First-principles data

Crystal, Symmetry, Functional, Remark, Result
cubic TlLiGeF6, F-43m, DFT-PBEsol, -, elastic constant C11 37.45 GPa; elastic constant C12 39.80 GPa; elastic constant C44 18.52 GPa; G_Hill 7.54 GPa; VRH Young's modulus 21.05 GPa
tetragonal PdMoTi2, P4/mmm, DFT-r2SCAN, "doubtful: the k-mesh, or the interpolation on it, may be too coarse", elastic constant C11 264.5 GPa; elastic constant C12 152.5 GPa